Calculations on Mn2FePt (I-4m2) with r2SCAN yield an electrons per atom (filled shells, Mn 3d) of 5.6, a band centre from the Fermi level (filled shells, Mn 3d) of -3.19 eV, an electrons per atom (filled shells, Fe 3d) of 6.7, a band centre from the Fermi level (filled shells, Fe 3d) of -2.88 eV, an electrons per atom (filled shells, Pt 5d) of 9.1 and a band centre from the Fermi level (filled shells, Pt 5d) of -4.12 eV.

With r2SCAN, we obtain for NaO<sub>8</sub>P<sub>2</sub>Ru (R-3, #148) an electrons per atom (filled shells, Ru 4d) of 5.6, a band centre from the valence band top (filled shells, Ru 4d) of -4.36 eV, an electrons per atom (filled shells, P 3p) of 1.1, a band centre from the valence band top (filled shells, P 3p) of -5.33 eV, an electrons per atom (filled shells, O 2p) of 4.9 and a band centre from the valence band top (filled shells, O 2p) of -3.30 eV.

Calculations on Na<sub>4</sub>Pa<sub>3</sub>ScSe<sub>8</sub> (R-3m, #166) with r2SCAN+rVV10 yield an electrons per atom (filled shells, Sc 3d) of 1.6, an electrons per atom (filled shells, Pa 6d) of 2.6, an electrons per atom (filled shells, Pa 5f) of 1.8, a band centre from the valence band top (filled shells, Pa 5f) of -0.89 eV, an electrons per atom (filled shells, Se 4p) of 4.6 and a band centre from the valence band top (filled shells, Se 4p) of -3.73 eV.

With r2SCAN, we obtain for Ge<sub>2</sub>IrLaPd (P4/nmm, #129) an electrons per atom (filled shells, La 5d) of 2.1, a band centre from the Fermi level (filled shells, La 5d) of -2.67 eV, an electrons per atom (filled shells, La 4f) of 0.2, a band centre from the Fermi level (filled shells, La 4f) of -1.94 eV, an electrons per atom (filled shells, Ir 5d) of 8.0 and a band centre from the Fermi level (filled shells, Ir 5d) of -2.86 eV.

With r2SCAN, we obtain for Y5Ni2Cu (I4/mcm) an electrons per atom (filled shells, Y 4d) of 2.1, a band centre from the Fermi level (filled shells, Y 4d) of -1.65 eV, an electrons per atom (filled shells, Ni 3d) of 8.9, a band centre from the Fermi level (filled shells, Ni 3d) of -2.05 eV, an electrons per atom (filled shells, Cu 3d) of 9.7 and a band centre from the Fermi level (filled shells, Cu 3d) of -2.97 eV.

Calculations on InNiPd<sub>6</sub> (P4/mmm, #123) with r2SCAN yield an electrons per atom (filled shells, In 5p) of 2.0 and a band centre from the Fermi level (filled shells, In 5p) of -3.73 eV.

With r2SCAN, we obtain for BGeMo<sub>2</sub> (P6<sub>3</sub>/mmc, #194) an electrons per atom (filled shells, Mo 4d) of 5.2, a band centre from the Fermi level (filled shells, Mo 4d) of -3.43 eV, an electrons per atom (filled shells, Ge 4s) of 1.3, a band centre from the Fermi level (filled shells, Ge 4s) of -9.37 eV, an electrons per atom (filled shells, Ge 4p) of 2.6 and a band centre from the Fermi level (filled shells, Ge 4p) of -3.81 eV.

With r2SCAN, we obtain for Cu<sub>3</sub>GaSr<sub>4</sub> (Pmm2, #25) an electrons per atom (filled shells, Cu 3d) of 9.9, a band centre from the Fermi level (filled shells, Cu 3d) of -2.94 eV, an electrons per atom (filled shells, Ga 4s) of 1.7, a band centre from the Fermi level (filled shells, Ga 4s) of -6.03 eV, an electrons per atom (filled shells, Ga 4p) of 3.2 and a band centre from the Fermi level (filled shells, Ga 4p) of -1.55 eV.

With r2SCAN, we obtain for YIr3Si2 (P6/mmm) an electrons per atom (filled shells, Y 4d) of 2.0, a band centre from the Fermi level (filled shells, Y 4d) of -3.07 eV, an electrons per atom (filled shells, Ir 5d) of 8.1, a band centre from the Fermi level (filled shells, Ir 5d) of -3.50 eV, an electrons per atom (filled shells, Si 3p) of 2.7 and a band centre from the Fermi level (filled shells, Si 3p) of -5.03 eV.

Calculations on Ag<sub>6</sub>Au<sub>5</sub>Bi (Cmmm, #65) with r2SCAN yield an electrons per atom (filled shells, Bi 6p) of 3.6 and a band centre from the Fermi level (filled shells, Bi 6p) of -3.70 eV.

With r2SCAN+U, we obtain for weberite Mn<sub>2</sub>O<sub>7</sub>Sb<sub>2</sub> an electrons per atom (filled shells, O 2p) of 5.1 and a band centre from the valence band top (filled shells, O 2p) of -3.99 eV.

With r2SCAN+rVV10, we obtain for C<sub>16</sub>H<sub>16</sub>N<sub>2</sub>O<sub>2</sub> (P-1, #2) an electrons per atom (filled shells, N 2p) of 3.4 and a band centre from the valence band top (filled shells, N 2p) of -4.00 eV.